- a-InGaZnO4 (low density, 5.24 g/cc), 24 In atoms, non-defective cell, melt-quench realization 4: LAK on r2SCAN geometries (remark: such values missed their lab check, which had only other elements; a learned potential made the glass) absolute indium-115 quadrupolar coupling C_Q averaged over all indium atoms 218 MHz, mean absolute ¹¹⁵In C_Q of the 18 InO5 sites 208 MHz, mean absolute ¹¹⁵In C_Q of the 4 InO6 sites 220 MHz